DFT results

At the LAK on r2SCAN geometries level, an H atom (neighbours Ga at 1.83 Å (which has 5 O), In at 1.84 Å (4 O); nearest O at 2.66 and 2.67 Å) at an O vacancy holding one H (charge +1; as H on metal; the missing O was bonded to 2 In and 1 Ga; nearest metals In at 1.9 Å, Ga at 2.0 Å, In at 2.5 Å, In at 3.4 Å and In at 3.4 Å) in a-In-Ga-O (cation ratio In:Ga = 2:1) (remark: such values missed their lab check, which had only other elements; a learned potential made the glass) shows a quadrupole coupling C_Q of ²H of 0.058 MHz and a field-gradient asymmetry η of 0.19.

According to r2SCAN, an H atom (neighbours Zn at 1.57 Å (which has 3 O), Zn at 1.73 Å (4 O); nearest O at 2.55 and 2.67 Å) at an O vacancy holding one H (charge -1; as H on metal; the missing O was bonded to 1 Ga and 2 Zn; nearest metals Zn at 1.5 Å, Zn at 2.1 Å, Ga at 2.7 Å, Ga at 2.9 Å and Ga at 3.4 Å) in amorphous Ga-Zn oxide (Ga:Zn = 1:1) (remark: such values missed their lab check, which had only other elements; a learned potential made the glass; metals trap two of the electrons) has a quadrupole coupling C_Q of ²H of 0.082 MHz and a field-gradient asymmetry η of 0.27.

At the LAK on r2SCAN geometries level, an H atom (neighbours Ga at 1.65 Å (which has 4 O), Zn at 1.68 Å (3 O); nearest O at 2.63 and 2.65 Å) at an O vacancy holding two H (charge +2; as one H on metal and a hydroxyl; the missing O was bonded to 2 Ga and 1 Zn; nearest metals Zn at 1.7 Å, Ga at 1.8 Å, Ga at 3.1 Å, Ga at 3.3 Å and Ga at 3.3 Å) in a-Ga-Zn-O (cation ratio Ga:Zn = 2:1) (remark: such values missed their lab check, which had only other elements; a learned potential made the glass; includes a lasting rearrangement of the glass) shows a quadrupole coupling C_Q of ²H of 0.085 MHz and a field-gradient asymmetry η of 0.28.

At the HSE06 on r2SCAN geometries level, an H atom (of a hydroxyl; nearest O at 0.967 and 2.47 Å; its O has Ga at 2.02 Å (which has 5 O), Ga at 2.04 Å (5 O)) at interstitial H (charge -1; as a hydroxyl; nearest metals Ga at 2.4 Å, Ga at 2.5 Å, Ga at 2.9 Å, Ga at 3.0 Å and Ga at 3.2 Å) in a-Ga-Zn-O (cation ratio Ga:Zn = 5:1) (remark: such values missed their lab check, which had only other elements; a learned potential made the glass; metals trap two of the electrons; includes a lasting rearrangement of the glass) shows a quadrupole coupling C_Q of ²H of 0.301 MHz and a field-gradient asymmetry η of 0.02.

According to HSE06 on r2SCAN geometries, an H atom (of a hydroxyl; nearest O at 0.982 and 1.80 Å; its O has Ga at 1.91 Å (which has 4 O), In at 2.25 Å (5 O), Zn at 2.45 Å (5 O)) at interstitial H (charge +1; as a hydroxyl; nearest metals Ga at 2.5 Å, In at 2.7 Å, In at 2.9 Å, Zn at 3.1 Å and Ga at 3.1 Å) in amorphous 2:3:1 indium-gallium-zinc oxide (remark: such values missed their lab check, which had only other elements; a learned potential made the glass) has a quadrupole coupling C_Q of ²H of 0.238 MHz and a field-gradient asymmetry η of 0.07.

At the LAK on r2SCAN geometries level, an H atom (of a hydroxyl; nearest O at 0.966 and 2.35 Å; its O has Zn at 2.01 Å (which has 4 O), In at 2.16 Å (5 O)) at interstitial H (charge -1; as a hydroxyl; nearest metals Zn at 2.7 Å, In at 2.7 Å, In at 3.1 Å, Zn at 3.2 Å and Ga at 3.3 Å) in amorphous 1:4:1 indium-gallium-zinc oxide (remark: such values missed their lab check, which had only other elements; a learned potential made the glass; metals trap two of the electrons, and in HSE06 such forms are almost never as stable as charge +1) shows a quadrupole coupling C_Q of ²H of 0.303 MHz and a field-gradient asymmetry η of 0.04.

According to LAK on r2SCAN geometries, an H atom (neighbours In at 1.79 Å (which has 4 O); nearest O at 2.47 and 2.52 Å) at an O vacancy with one H 2.7 Å away (charge -1; as H on metal; the missing O was bonded to 2 In and 2 Zn; the metals nearest to the vacant site are In at 1.7 Å, Zn at 1.9 Å, In at 2.0 Å, Zn at 2.7 Å and Ga at 3.6 Å) in amorphous In-Ga-Zn oxide (In:Ga:Zn = 5:1:6) (remark: such values missed their lab check, which had only other elements; a learned potential made the glass; it may ionize in a larger cell; metals trap two of the electrons, and in HSE06 such forms are almost never as stable as charge +1) has a quadrupole coupling C_Q of ²H of 0.045 MHz and a field-gradient asymmetry η of 0.15.

According to HSE06 on r2SCAN geometries, an H atom (of a hydroxyl; nearest O at 0.977 and 1.97 Å; its O has Zn at 2.01 Å (which has 4 O), In at 2.24 Å (4 O)) at interstitial H (charge -1; as a hydroxyl; nearest metals Zn at 2.5 Å, In at 2.7 Å, Zn at 2.7 Å, Zn at 2.8 Å and In at 3.1 Å) in amorphous 2:1:3 indium-gallium-zinc oxide (remark: such values missed their lab check, which had only other elements; a learned potential made the glass; metals trap two of the electrons, and in HSE06 such forms are almost never as stable as charge +1; includes a lasting rearrangement of the glass) has a quadrupole coupling C_Q of ²H of 0.262 MHz and a field-gradient asymmetry η of 0.02.

According to LAK on r2SCAN geometries, an H atom (neighbours Ga at 1.55 Å (which has 3 O); nearest O at 2.63 and 2.76 Å) at interstitial H (charge -1; as H on metal; nearest metals Ga at 1.5 Å, In at 2.7 Å, Ga at 2.8 Å, Ga at 3.5 Å and Ga at 3.6 Å) in a-In-Ga-O (cation ratio In:Ga = 1:2) (remark: such values missed their lab check, which had only other elements; a learned potential made the glass; usually not the lowest form at this charge; includes a lasting rearrangement of the glass) has a quadrupole coupling C_Q of ²H of 0.083 MHz and a field-gradient asymmetry η of 0.11.

At the r2SCAN level, an H atom (neighbours In at 1.75 Å (which has 4 O), In at 2.37 Å (4 O); nearest O at 2.58 and 2.71 Å) at an O vacancy with one H 2.1 Å away (charge -1; as H on metal; the missing O was bonded to 3 In; the metals nearest to the vacant site are In at 1.7 Å, In at 1.8 Å, In at 2.2 Å, In at 3.6 Å and In at 3.9 Å) in amorphous In-Zn oxide (In:Zn = 5:1) (remark: such values missed their lab check, which had only other elements; a learned potential made the glass; the structure isn't a minimum in HSE06; metals trap two of the electrons, and in HSE06 such forms are almost never as stable as charge +1) shows a quadrupole coupling C_Q of ²H of 0.049 MHz and a field-gradient asymmetry η of 0.29.

At the r2SCAN level, an H atom (neighbours Zn at 1.78 Å (which has 3 O), In at 2.06 Å (6 O); nearest O at 2.56 and 2.60 Å) at an O vacancy with one H 2.7 Å away (charge -1; as H on metal; the missing O was bonded to 3 In and 1 Zn; the metals nearest to the vacant site are In at 1.5 Å, In at 2.1 Å, Zn at 2.2 Å, In at 2.4 Å and In at 3.7 Å) in a-In-Zn-O (cation ratio In:Zn = 2:1) (remark: such values missed their lab check, which had only other elements; a learned potential made the glass; it may ionize in a larger cell; metals trap two of the electrons, and in HSE06 such forms are almost never as stable as charge +1) shows a quadrupole coupling C_Q of ²H of 0.026 MHz and a field-gradient asymmetry η of 0.56.

At the HSE06 on r2SCAN geometries level, an H atom (neighbours Zn at 1.80 Å (which has 3 O), In at 1.80 Å (4 O); nearest O at 2.58 and 2.69 Å; H at 2.05 Å) at an O vacancy holding two H (charge 0; as two H on metals; the missing O was bonded to 1 In, 1 Ga and 1 Zn; nearest metals Zn at 1.8 Å, Ga at 2.1 Å, In at 2.6 Å, Ga at 3.1 Å and Ga at 3.2 Å) in amorphous In-Ga-Zn oxide (In:Ga:Zn = 1:2:1) (remark: such values missed their lab check, which had only other elements; a learned potential made the glass) shows a quadrupole coupling C_Q of ²H of 0.072 MHz and a field-gradient asymmetry η of 0.17.

At the r2SCAN level, an H atom (of a hydroxyl; nearest O at 0.965 and 2.67 Å; its O has Zn at 2.05 Å (which has 4 O), Zn at 2.12 Å (5 O), Zn at 2.13 Å (5 O)) at interstitial H (charge -1; as a hydroxyl; nearest metals Zn at 2.5 Å, Zn at 2.5 Å, In at 2.7 Å, Zn at 2.7 Å and Zn at 2.8 Å) in amorphous In-Ga-Zn oxide (In:Ga:Zn = 1:1:4) (remark: such values missed their lab check, which had only other elements; a learned potential made the glass; metals trap two of the electrons, and in HSE06 such forms are almost never as stable as charge +1; includes a lasting rearrangement of the glass) shows a quadrupole coupling C_Q of ²H of 0.306 MHz and a field-gradient asymmetry η of 0.02.

According to r2SCAN, an H atom (of a hydroxyl; nearest O at 1.006 and 1.54 Å; its O has Ga at 1.83 Å (which has 4 O), Ga at 1.94 Å (4 O)) at interstitial H (charge +1; as a hydroxyl; nearest metals Ga at 2.3 Å, Ga at 2.4 Å, Ga at 2.4 Å, Ga at 2.5 Å and Ga at 2.9 Å) in amorphous form of Ga₂O₃ (remark: such values missed their lab check, which had only other elements; a learned potential made the glass) has a quadrupole coupling C_Q of ²H of 0.169 MHz and a field-gradient asymmetry η of 0.19.

At the LAK on r2SCAN geometries level, an H atom (of a hydroxyl; nearest O at 0.968 and 2.44 Å; its O has Ga at 1.92 Å (which has 5 O), In at 2.21 Å (6 O)) at interstitial H (charge -1; as a hydroxyl; nearest metals Ga at 2.4 Å, In at 2.8 Å, Zn at 2.9 Å, Zn at 3.0 Å and Ga at 3.6 Å) in amorphous 3:2:1 indium-gallium-zinc oxide (remark: such values missed their lab check, which had only other elements; a learned potential made the glass; it may ionize in a larger cell; metals trap two of the electrons, and in HSE06 such forms are almost never as stable as charge +1; includes a lasting rearrangement of the glass) shows a quadrupole coupling C_Q of ²H of 0.291 MHz and a field-gradient asymmetry η of 0.07.

According to r2SCAN, an H atom (neighbours Ga at 1.52 Å (which has 3 O), Zn at 1.94 Å (4 O); nearest O at 2.05 and 2.73 Å) at an O vacancy with one H 3.1 Å away (charge -1; as H on metal; the missing O was bonded to 1 In, 2 Ga and 1 Zn; the metals nearest to the vacant site are Zn at 1.6 Å, In at 2.0 Å, Ga at 2.3 Å, In at 3.2 Å and Ga at 3.4 Å) in a-InGaZnO₄ (low density, 5.24 g/cc) (remark: such values missed their lab check, which had only other elements; a learned potential made the glass; it may ionize in a larger cell; metals trap two of the electrons, and in HSE06 such forms are almost never as stable as charge +1) has a quadrupole coupling C_Q of ²H of 0.085 MHz and a field-gradient asymmetry η of 0.19.

According to HSE06 on r2SCAN geometries, an H atom (neighbours In at 1.92 Å (which has 5 O), In at 2.01 Å (5 O); nearest O at 2.64 and 2.66 Å) at an O vacancy holding one H (charge +1; as H on metal; the missing O was bonded to 3 In and 1 Zn; nearest metals In at 2.1 Å, In at 2.2 Å, Zn at 2.6 Å, In at 2.7 Å and Zn at 2.9 Å) in amorphous 3:1:1 indium-gallium-zinc oxide (remark: such values missed their lab check, which had only other elements; a learned potential made the glass; the sign means little, as η is near 1) has a quadrupole coupling C_Q of ²H of 0.030 MHz and a field-gradient asymmetry η of 0.90.

At the LAK on r2SCAN geometries level, an H atom (of a hydroxyl; nearest O at 0.995 and 1.57 Å; its O has Ga at 1.95 Å (which has 4 O), Ga at 2.24 Å (5 O), In at 2.24 Å (6 O)) at interstitial H (charge +1; as a hydroxyl; nearest metals Ga at 2.4 Å, Ga at 2.5 Å, Ga at 2.6 Å, In at 2.8 Å and Ga at 2.8 Å) in amorphous In-Ga oxide (In:Ga = 1:5) (remark: such values missed their lab check, which had only other elements; a learned potential made the glass) shows a quadrupole coupling C_Q of ²H of 0.191 MHz and a field-gradient asymmetry η of 0.01.